HISS gives AlGa$_{2}$PSb$_{2}$ (P3m1) a lowest q = 0 optical phonon frequency ν$_{opt}$ (minus sign if imaginary) of 51.02 cm-1.